First-principles data

formula, symmetry, method, remark, result
ZrTaSi, "Fmmm, no. 69", PET-OMAD-S (machine-learned potential), -, elastic Debye temperature 393.1 K
Mo2SeTe3, "Pm, no. 6", r2SCAN+D3(BJ), -, energy of formation -0.38 eV per atom
CsRb2Au3, P4/mmm, rSCAN, doubtful, mean electron mass 0.26 electron masses
Mg2Y2ZnAu3, "I4mm, no. 107", PET-MAD-S 1.6 (machine-learned potential), without LO-TO splitting, top optical phonon 235 cm⁻¹